Calculated properties

[r²SCAN] Mg2Pd3Al2 [R-3m]: reflectance at 450 nm = 57 %, reflectance at 550 nm = 67 %, reflectance at 633 nm = 74 %, reflectance at 650 nm = 74 %
[r²SCAN] Zr8C4O3 [C2/m]: reflectance at 450 nm = 40 %, reflectance at 550 nm = 58 %, reflectance at 633 nm = 61 %, reflectance at 650 nm = 61 %